Simulation summary

crystal; symmetry; case; method; remark; surface energy [J/m2]
cubic TaCoCuAl(1 1 0) surface; F-43m; 8.4-Å-thick slab; EAM (force field); -; 1.3
trigonal LuAgTe2(10-10) surface; P-3m1; 11.1-Å-thick slab; PET-OMAD-S (machine-learned potential); -; 0.4
monoclinic Sr3Au2Ga4(1 1 0) surface; C2/m; 8.3-Å-thick slab; HSE; doubtful: it includes the strain energy of another functional's geometry; 0.8
triclinic MgTiO3(1 0 0) surface; P-1; 10.0-Å-thick slab; r2SCAN+rVV10; -; 1.0
rhombohedral Ti3CrN4(11-20) surface; R-3m; 4.5-Å-thick slab; r²SCAN; doubtful; 3.0
tetragonal HfTi3P2(1 0 0) surface; I4mm; 5.4-Å-thick slab; r2SCAN+SOC; doubtful: it includes the strain energy of another functional's geometry; 2.1
tetragonal Mn2CoNi(1 0 0) surface; I-4m2; 5.2-Å-thick slab; PET-OMat-S (machine-learned potential); -; 2.4
tetragonal LiFeCl4(1 0 0) surface; I-4; 8.4-Å-thick slab; LDA; -; 0.2
hexagonal Sr2Au2PAs(11-20) surface; P-6m2; 8.8-Å-thick slab; r2SCAN+SOC; doubtful: it includes the strain energy of another functional's geometry; 0.8
rhombohedral Fe3Ni(0001) surface; R-3m; 5.7-Å-thick slab; HSE; doubtful: it includes the strain energy of another functional's geometry; 2.1
tetragonal VO(0 0 1) surface; P4/nmm; 4.5-Å-thick slab; HSE; doubtful: it includes the strain energy of another functional's geometry; -0.7
monoclinic Si2C(0 1 0) surface; P2/m; 7.7-Å-thick slab; r²SCAN; -; 1.9